{"compound": "TaMoS4", "space_group": "Cm", "method": "r2SCAN+rVV10", "bulk-to-shear modulus ratio": 1.47, "longitudinal speed of sound [km s⁻¹]": 4.21, "shear sound velocity [km s⁻¹]": 2.51, "v_m [km s⁻¹]": 2.78, "Debye temperature (Θ_D) [K]": 312, "minimal lattice thermal conductivity (k_min) [W/m-K]": 0.73}
{"compound": "Fe2GeO4", "space_group": "I41/a", "experiment": "Fe2GeO4 (spinel, Fd-3m): longitudinal speed of sound = 7.14 km/s (polycrystal, sample density 5.46 g/cm3), transverse speed of sound = 3.63 km/s (polycrystal)", "method": "r2SCAN+U", "bulk-to-shear modulus ratio": 2.89, "longitudinal speed of sound [km s⁻¹]": 7.04, "shear sound velocity [km s⁻¹]": 3.43, "v_m [km s⁻¹]": 3.85, "Debye temperature (Θ_D) [K]": 520, "minimal lattice thermal conductivity (k_min) [W/m-K]": 1.6}
{"compound": "CeCr2Al20", "space_group": "Fd-3m", "method": "r²SCAN", "remark": "metallic, and in good metals electrons carry most of the heat", "bulk-to-shear modulus ratio": 1.40, "longitudinal speed of sound [km s⁻¹]": 7.21, "shear sound velocity [km s⁻¹]": 4.36, "v_m [km s⁻¹]": 4.82, "Debye temperature (Θ_D) [K]": 568, "minimal lattice thermal conductivity (k_min) [W/m-K]": 1.4}
{"compound": "Cs2Y2Bi2S", "space_group": "I4/mmm", "method": "r2SCAN+rVV10", "remark": "metallic, and in good metals electrons carry most of the heat", "bulk-to-shear modulus ratio": 1.99, "longitudinal speed of sound [km s⁻¹]": 2.91, "shear sound velocity [km s⁻¹]": 1.59, "v_m [km s⁻¹]": 1.78, "Debye temperature (Θ_D) [K]": 157, "minimal lattice thermal conductivity (k_min) [W/m-K]": 0.30}
{"compound": "La6AuZn5", "space_group": "Immm", "method": "r²SCAN", "remark": "metallic, and in good metals electrons carry most of the heat", "bulk-to-shear modulus ratio": 2.09, "longitudinal speed of sound [km s⁻¹]": 3.50, "shear sound velocity [km s⁻¹]": 1.89, "v_m [km s⁻¹]": 2.11, "Debye temperature (Θ_D) [K]": 210, "minimal lattice thermal conductivity (k_min) [W/m-K]": 0.45}
{"compound": "La3Mg2Au3Sn", "space_group": "Amm2", "method": "r²SCAN", "remark": "metallic, and in good metals electrons carry most of the heat", "bulk-to-shear modulus ratio": 2.49, "longitudinal speed of sound [km s⁻¹]": 3.48, "shear sound velocity [km s⁻¹]": 1.78, "v_m [km s⁻¹]": 1.99, "Debye temperature (Θ_D) [K]": 202, "minimal lattice thermal conductivity (k_min) [W/m-K]": 0.45}
{"compound": "TaNb14Sn", "space_group": "P4/mmm", "method": "r²SCAN", "remark": "metallic, and in good metals electrons carry most of the heat", "bulk-to-shear modulus ratio": 4.42, "longitudinal speed of sound [km s⁻¹]": 4.96, "shear sound velocity [km s⁻¹]": 2.07, "v_m [km s⁻¹]": 2.34, "Debye temperature (Θ_D) [K]": 265, "minimal lattice thermal conductivity (k_min) [W/m-K]": 0.73}
{"compound": "Mn2ScZrS6", "space_group": "R3", "method": "r²SCAN", "remark": "metallic, and in good metals electrons carry most of the heat", "bulk-to-shear modulus ratio": 2.90, "longitudinal speed of sound [km s⁻¹]": 5.78, "shear sound velocity [km s⁻¹]": 2.81, "v_m [km s⁻¹]": 3.16, "Debye temperature (Θ_D) [K]": 345, "minimal lattice thermal conductivity (k_min) [W/m-K]": 0.86}
{"compound": "Y2MgPt4Ga3", "space_group": "P-4m2", "method": "r²SCAN", "remark": "metallic, and in good metals electrons carry most of the heat", "bulk-to-shear modulus ratio": 3.39, "longitudinal speed of sound [km s⁻¹]": 4.15, "shear sound velocity [km s⁻¹]": 1.91, "v_m [km s⁻¹]": 2.15, "Debye temperature (Θ_D) [K]": 242, "minimal lattice thermal conductivity (k_min) [W/m-K]": 0.63}
{"compound": "Cu12Al3Si", "space_group": "P4/mmm", "method": "r²SCAN", "remark": "metallic, and in good metals electrons carry most of the heat", "bulk-to-shear modulus ratio": 2.71, "longitudinal speed of sound [km s⁻¹]": 5.53, "shear sound velocity [km s⁻¹]": 2.75, "v_m [km s⁻¹]": 3.09, "Debye temperature (Θ_D) [K]": 402, "minimal lattice thermal conductivity (k_min) [W/m-K]": 1.2}
{"compound": "SrIrSbO6", "space_group": "P-31c", "method": "r²SCAN", "bulk-to-shear modulus ratio": 2.33, "longitudinal speed of sound [km s⁻¹]": 5.00, "shear sound velocity [km s⁻¹]": 2.61, "v_m [km s⁻¹]": 2.92, "Debye temperature (Θ_D) [K]": 358, "minimal lattice thermal conductivity (k_min) [W/m-K]": 0.96}
{"compound": "Mg4Co2In5", "space_group": "P2/m", "method": "r²SCAN", "remark": "metallic, and in good metals electrons carry most of the heat", "bulk-to-shear modulus ratio": 2.32, "longitudinal speed of sound [km s⁻¹]": 3.85, "shear sound velocity [km s⁻¹]": 2.01, "v_m [km s⁻¹]": 2.25, "Debye temperature (Θ_D) [K]": 246, "minimal lattice thermal conductivity (k_min) [W/m-K]": 0.59}
{"compound": "KPdF6", "space_group": "R-3m", "method": "r²SCAN", "remark": "metallic, and in good metals electrons carry most of the heat", "bulk-to-shear modulus ratio": 2.22, "longitudinal speed of sound [km s⁻¹]": 3.28, "shear sound velocity [km s⁻¹]": 1.74, "v_m [km s⁻¹]": 1.95, "Debye temperature (Θ_D) [K]": 238, "minimal lattice thermal conductivity (k_min) [W/m-K]": 0.63}
{"compound": "NbNi3Zn2", "space_group": "P4/mmm", "method": "r²SCAN", "remark": "metallic, and in good metals electrons carry most of the heat", "bulk-to-shear modulus ratio": 2.48, "longitudinal speed of sound [km s⁻¹]": 5.60, "shear sound velocity [km s⁻¹]": 2.87, "v_m [km s⁻¹]": 3.21, "Debye temperature (Θ_D) [K]": 414, "minimal lattice thermal conductivity (k_min) [W/m-K]": 1.2}
{"compound": "C26H22N4O6", "space_group": "P-1", "method": "r2SCAN+rVV10", "bulk-to-shear modulus ratio": 2.91, "longitudinal speed of sound [km s⁻¹]": 4.04, "shear sound velocity [km s⁻¹]": 1.96, "v_m [km s⁻¹]": 2.20, "Debye temperature (Θ_D) [K]": 315, "minimal lattice thermal conductivity (k_min) [W/m-K]": 1.0}
{"compound": "Ti2Sn(PO4)3", "space_group": "R-3c", "method": "r2SCAN+U", "bulk-to-shear modulus ratio": 2.26, "longitudinal speed of sound [km s⁻¹]": 7.84, "shear sound velocity [km s⁻¹]": 4.14, "v_m [km s⁻¹]": 4.63, "Debye temperature (Θ_D) [K]": 581, "minimal lattice thermal conductivity (k_min) [W/m-K]": 1.6}
{"compound": "CoTi4S8", "space_group": "C2/m", "method": "r²SCAN", "remark": "metallic, and in good metals electrons carry most of the heat", "bulk-to-shear modulus ratio": 1.33, "longitudinal speed of sound [km s⁻¹]": 5.90, "shear sound velocity [km s⁻¹]": 3.62, "v_m [km s⁻¹]": 3.99, "Debye temperature (Θ_D) [K]": 456, "minimal lattice thermal conductivity (k_min) [W/m-K]": 1.1}
{"compound": "C12H16F6N2O4V2", "space_group": "P-1", "method": "r2SCAN+rVV10", "bulk-to-shear modulus ratio": 2.95, "longitudinal speed of sound [km s⁻¹]": 4.82, "shear sound velocity [km s⁻¹]": 2.33, "v_m [km s⁻¹]": 2.62, "Debye temperature (Θ_D) [K]": 372, "minimal lattice thermal conductivity (k_min) [W/m-K]": 1.2}
{"compound": "V3Te2Se2", "space_group": "C2/m", "method": "r²SCAN", "bulk-to-shear modulus ratio": 1.37, "longitudinal speed of sound [km s⁻¹]": 4.38, "shear sound velocity [km s⁻¹]": 2.67, "v_m [km s⁻¹]": 2.95, "Debye temperature (Θ_D) [K]": 312, "minimal lattice thermal conductivity (k_min) [W/m-K]": 0.69}
{"compound": "Ca4GeS5", "space_group": "I4", "method": "r²SCAN", "bulk-to-shear modulus ratio": 1.56, "longitudinal speed of sound [km s⁻¹]": 6.10, "shear sound velocity [km s⁻¹]": 3.59, "v_m [km s⁻¹]": 3.98, "Debye temperature (Θ_D) [K]": 418, "minimal lattice thermal conductivity (k_min) [W/m-K]": 0.92}
{"compound": "Y3SiN", "space_group": "Cmcm", "method": "r²SCAN", "remark": "metallic, and in good metals electrons carry most of the heat", "bulk-to-shear modulus ratio": 1.62, "longitudinal speed of sound [km s⁻¹]": 5.95, "shear sound velocity [km s⁻¹]": 3.46, "v_m [km s⁻¹]": 3.84, "Debye temperature (Θ_D) [K]": 415, "minimal lattice thermal conductivity (k_min) [W/m-K]": 0.95}
{"compound": "Y4Si3", "space_group": "I-43d", "method": "r²SCAN", "remark": "metallic, and in good metals electrons carry most of the heat", "bulk-to-shear modulus ratio": 1.54, "longitudinal speed of sound [km s⁻¹]": 5.63, "shear sound velocity [km s⁻¹]": 3.32, "v_m [km s⁻¹]": 3.68, "Debye temperature (Θ_D) [K]": 378, "minimal lattice thermal conductivity (k_min) [W/m-K]": 0.81}
{"compound": "Y2CrIr3", "space_group": "R-3m", "method": "r²SCAN", "remark": "metallic, and in good metals electrons carry most of the heat", "bulk-to-shear modulus ratio": 2.47, "longitudinal speed of sound [km s⁻¹]": 4.61, "shear sound velocity [km s⁻¹]": 2.36, "v_m [km s⁻¹]": 2.65, "Debye temperature (Θ_D) [K]": 302, "minimal lattice thermal conductivity (k_min) [W/m-K]": 0.76}
{"compound": "Fr2ZnS2", "space_group": "Ibam", "method": "r2SCAN+rVV10", "bulk-to-shear modulus ratio": 3.12, "longitudinal speed of sound [km s⁻¹]": 2.48, "shear sound velocity [km s⁻¹]": 1.17, "v_m [km s⁻¹]": 1.32, "Debye temperature (Θ_D) [K]": 123, "minimal lattice thermal conductivity (k_min) [W/m-K]": 0.26}